Calculated properties

HSE06 predicts that MnFe8Pt2Ni (Pmm2, No. 25) has a net moment of 2.5 μB/atom.